DFT results

crystal	theory	remark	static dielectric constant
amorphous Sn45In29Zn18Ga8 oxide	DFT-r2SCAN	a learned potential made the glass	14.9
amorphous Hf51Al23Si21Ta5 oxide	DFT-r2SCAN	a learned potential made the glass	11.7
non-crystalline Ta0.4Zr0.3Hf0.18Ti0.12O2.2	DFT-r2SCAN	a learned potential made the glass	20.0
amorphous Hf36Al35Zr29 oxynitride with 38% N	DFT-r2SCAN	a learned potential made the glass	19.8
non-crystalline silicon zirconium oxynitride (Zr/(Si+Zr) = 0.14, N/(N+O) = 0.56)	DFT-r2SCAN	a learned potential made the glass	8.19
non-crystalline Se0.3As0.27Ge0.25Te0.18	DFT-r2SCAN	a learned potential made the glass	14.5
non-crystalline Al0.5La0.5O1.5	DFT-r2SCAN	a learned potential made the glass	17.3
non-crystalline silicon lanthanum zirconium oxynitride (La/(Si+La+Zr) = 0.29, Zr/(Si+La+Zr) = 0.19, N/(N+O) = 0.35)	DFT-r2SCAN	a learned potential made the glass	16.2